* Mo(110) on MgO(110): r2SCAN+rVV10 interfacial separation 2.27 Å
* Sb(0001) on corundum-structured Al₂O₃(0001): r2SCAN+rVV10 interfacial separation 2.65 Å
* Re(0001) on Li3PO4(110) (lithiophosphate structure): r2SCAN+rVV10 interfacial separation 2.35 Å
* Ta(110) on YF₃(001): r2SCAN+rVV10 interfacial separation 2.16 Å
* Tl(0001) on Na₂O(111): r2SCAN+rVV10 interfacial separation 2.71 Å
* Ag(111) on YAlO3(100) (orthorhombic perovskite structure): r2SCAN+rVV10 interfacial separation 2.28 Å
* Ni(001) on ZrO2(−111) (baddeleyite structure): r2SCAN+rVV10 interfacial separation 1.48 Å
* Tl(0001) on Ga2O3(01−12) (corundum structure): r2SCAN+rVV10 interfacial separation 2.47 Å
* Pd(001) on CaCO₃(101̄4): r2SCAN+rVV10 interfacial separation 2.06 Å
* Cd(0001) on NaCl(001): r2SCAN+rVV10 interfacial separation 3.57 Å
* TiAl(101) on BaO-terminated BaZrO₃(001): r2SCAN+rVV10 interfacial separation 2.69 Å
* CuAu(101) on TiO2(110) (brookite structure): r2SCAN+rVV10 interfacial separation 2.03 Å
* Au(111) on YAlO3(001) (orthorhombic perovskite structure): r2SCAN+rVV10 interfacial separation 2.24 Å
* K(110) on Sr-ended SrHfO3(101) (orthorhombic perovskite structure): r2SCAN+rVV10 interfacial separation 2.68 Å
* Ir(111) on anatase-structured TiO₂(001): r2SCAN+rVV10 interfacial separation 2.10 Å
* Os(0001) on La₂SiO₅(100): r2SCAN+rVV10 interfacial separation 2.19 Å
* Mo(110) on LaAlO3(10−10) (rhombohedral perovskite structure): r2SCAN+rVV10 interfacial separation 1.51 Å
* Pd(111) on SrO(001) (rock salt structure): r2SCAN+rVV10 interfacial separation 2.53 Å
* Ru(0001) on rutile-structured TiO₂(100): r2SCAN+rVV10 interfacial separation 1.71 Å
* Cr(110) on ZnTiO₃(0001): r2SCAN+rVV10 interfacial separation 1.85 Å
* Ni(111) on AlF₃(112̄0): r2SCAN+rVV10 interfacial separation 2.40 Å
* Na(110) on BaO-terminated BaZrO₃(001): r2SCAN+rVV10 interfacial separation 2.81 Å
* Sb(0001) on LaOBr(001): r2SCAN+rVV10 interfacial separation 3.81 Å
* Pt(001) on BaWO₄(001): r2SCAN+rVV10 interfacial separation 2.28 Å